{"compound": "sigma-5 (310)[001] symmetric tilt grain boundary in fcc Cu with Te impurity", "system": "one solute atom per 0.81 nm²", "method": "GGA-PBEsol", "remark": "the same calculation in r2SCAN missed its lab check", "energy change on moving the solute from a substitutional site in bulk Cu to the most stable segregation site [eV]": -1.18}
{"compound": "amorphous SiO2 with 4.1 OH per nm²", "system": "trimethylaluminium adsorbed on a full inhibitor layer of bis(dimethylamino)dimethylsilane (bound by SiMe2(NMe2)2 + H* → SiC4H12N* + C2H7N; 2.1 per nm²), less one molecule per cell,, 1.45 nm² cell", "method": "r2SCAN+rVV10", "remark": "not checked against measurements; one patch of a glass that a learned potential made; the reference layer relaxed to a lower form; the slab has a lower form", "molecular adsorption energy (negative if bound) [eV]": -1.19}
{"compound": "aqueous cleavage of the Sn-O bond of Sn(OH)3-OGa(OH)2(H2O) (a cluster model of an oxide of In, Ga, Zn or Sn, such as IGZO or ITO) by H2O2 (keeping its O-O bond)", "system": "3 further explicit waters, etchant at 1 mol/L, a path on which the metal first binds the new group", "method": "PBE0-D3(BJ)/SMD//B3LYP-D4", "remark": "this method missed its lab check; includes the metal's uptake of water; the metal may hold too few waters; forms with a further bridge, which can be much lower, were left out", "ΔG(separated reactants → Int3, 25 °C) with the bond unbroken and a new metal-bound group other than H₂O [kJ/mol]": -14.7, "free energy of the Sn–O bond-breaking transition state TS4 relative to the isolated reactants at 25 °C [kJ/mol]": -16.0, "G_rel of the product complex (25 °C, reference: infinitely separated reactants) [kJ/mol]": -26.0}
{"compound": "reaction Ru(tmm)(CO)3* → Ru(tmm)(CO)2* + CO* on Ru(0001) precovered with 5.0 O per nm²", "system": "1.59 nm² cell, tmm: trimethylenemethane", "method": "RPBE//rev-vdW-DF2", "remark": "the clean surface's value is doubtful", "change in transition-state energy from the clean surface, with both energies relative to the gas [eV]": 0.75}